First-principles data

We ran DFT (r2SCAN) on decohesion at a (101̄0) layer of chlorine atoms substituting for nitrogen in TaN (tantalum(III) nitride) [P6̄m2] (WC-type, Cl at 2.95 atoms/nm² (1 per 4 primitive cells of the plane), neutral cell, cleavage between planes 1.70 Å apart, N outermost on one fracture face and Ta on the other) (remark: r2SCAN probably overstates the clean faces' magnetism) and found that its rigid separation energy in the large-separation limit is 4.493 J m-2.
We ran DFT (r2SCAN) on decohesion between adjacent (100) planes in AlSb (aluminium antimonide) [F4̄3m] (cleaved between atomic layers 1.54 Å apart, one surface Al-terminated and the other Sb-terminated) and found that its rigid decohesion energy at an opening of 0.15 Å is 0.051 J m-2, its rigid decohesion energy at an opening of 0.3 Å is 0.190 J m-2, its rigid decohesion energy at an opening of 0.45 Å is 0.401 J m-2, its rigid decohesion energy at an opening of 0.6 Å is 0.664 J m-2, its rigid decohesion energy at an opening of 0.8 Å is 1.064 J m-2 and its rigid decohesion energy at an opening of 1.05 Å is 1.568 J m-2.